Computed values

crystal; space group; method; result
monoclinic ScOF; P21/c; r²SCAN; "mean Bader basin volume (Sc) 8.3 Å³; mean Bader basin volume (O) 12.9 Å³; mean Bader basin volume (F) 13.1 Å³"
IrRhCo4; F-43m, cubic; r²SCAN; "site moments (Co) 2.11 μB; site moments (Rh) 0.89 μB; site moments (Ir) 0.87 μB"